At the r²SCAN+rVV10 level, a free-standing (100) film of 12 cation layers cut from tetragonal (P42/nmc) Hf0.5Zr0.5O2 (indexed on a 3.6 × 3.6 × 5.2 Å cell, Hf and Zr in alternate planes, bare) (remark: not checked against measurements) shows an interlayer spacing between cation layers 1 and 2 (numbered from the surface, averaged over both faces) of 1.191 Å, an interlayer spacing between cation layers 2 and 3 (numbered from the surface, averaged over both faces) of 2.409 Å, an interlayer spacing between cation layers 3 and 4 (numbered from the surface, averaged over both faces) of 1.420 Å, an interlayer spacing between cation layers 4 and 5 (numbered from the surface, averaged over both faces) of 2.136 Å, an interlayer spacing between cation layers 5 and 6 (numbered from the surface, averaged over both faces) of 1.550 Å and an interlayer spacing between cation layers 6 and 7 (numbered from the surface, averaged over both faces) of 2.043 Å. According to r²SCAN+rVV10, a freestanding polar orthorhombic (Pmn2_1) HfO2 (011) slab with 5 cation layers (indexed on a 3.4 × 5.1 × 3.8 Å cell, at -1.5% biaxial strain, bare, faces named by its polarization as cut) (remark: not checked against measurements; the film left that phase as it relaxed, and what it became depends on the search) has an interlayer spacing between cation layers 1 and 2 (numbered from the positively polarized surface) of 3.193 Å, an interlayer spacing between cation layers 2 and 3 (numbered from the positively polarized surface) of 3.198 Å, an interlayer spacing between cation layers 3 and 4 (numbered from the positively polarized surface) of 3.198 Å and an interlayer spacing between cation layers 4 and 5 (numbered from the positively polarized surface) of 3.193 Å.